At the rev-vdW-DF2 level, the band of the scissor of SiH2 bonded to Si (mixed with the scissor of SiH2 bonded to two Si; one mode per cell) at the reacting site after the step Si2H6(g) → Si2H5* + H* (at the two atoms of one dimer (bare Si and bare Si)) on bare Si(001)-2×1 (2.4 nm² surface cell) (remark: the product may have lower forms) shows a ν̃_harm of 866 1/cm.
At the rev-vdW-DF2 level, the band of the bend of OH bonded to Si (the highest in wavenumber of 3 such; one mode per cell) at the reacting site after the step Mo(CO)6 → Mo(CO)5* + CO on α-cristobalite SiO2(101) with 4.9 single silanols per nm² (1.6 nm² cell) (remark: such values missed their lab check in r2SCAN+rVV10; the product may have lower forms) shows a ν̃_harm of 941 1/cm.